Computed values

* Cs$_{3}$SO$_{4}$F (space group P$\bar{4}$3m), neutral O$_\text{i}$ center, supercell size: 36 atoms: r²SCAN net μ$_{spin}$ per cell 2 Bohr magnetons
* rutile SnO$_{2}$ (space group P4$_{2}$/mnm), Ag$_\text{Sn}$ center, 1 of 8 replaced: r2SCAN+rVV10 (remark: doubtful) net μ$_{spin}$ per cell 0.500 Bohr magnetons, maximum atom-resolved spin moment 0.183 Bohr magnetons